Computed values

Calculations on rhombohedral SrMgNiGa (R3m) with r²SCAN yield a fraction of daylight transmitted by a 10-nm-thick film of 41 %, a width of the hyperbolic frequency range of 0.04 eV and a mean imaginary part of the interband dielectric function from 800 to 2500 nm of 28.